Simulation summary

Q: What does optB88-vdW give for CrMn$_3$O$_8$ (No. 12) (ε_[001] = +1.6%, uniaxial)?
A: The computed E$_g$ is 0.00 eV.

Task: estimate the HSE06@PBE result for ordered Ge$_{1.5}$Si$_{1.5}$N$_4$ (No. 44) (biaxial ε$_∥$ = -1.5%, (001) plane).
Answer: computed E$_g$ 3.49 eV

Task: estimate the PW91 result for Ga3N2Sb (P63mc).
Answer: computed E$_g$ 0.00 eV

Q: What does DFT-PBE give for ordered Sn$_{0.75}$Ge$_{0.25}$ (No. 115) (biaxial ε$_∥$ = -1.6%, (001) plane)?
A: The computed E$_g$ is 0.00 eV.